DFT results

- InSi2P in Pmn21: r²SCAN+rVV10 calculated least direct gap 0.97 eV
- ZnSi7P2 in I-4m2: DFT-HSE06 calculated least direct gap 0.83 eV, density 2.72 g/cm³, energy above competing phases 37 meV/atom
- Na2BiSbSe4 in P21/c: DFT-r2SCAN calculated least direct gap 1.31 eV
- AsP7 in R3: DFT-HSE06 calculated least direct gap 1.49 eV, density 2.91 g/cm³